DFT results

[BLYP] Ir3InAl2 [P4/mmm]: DOS near EF (about ±0.4 eV) = 0.251 states/eV per atom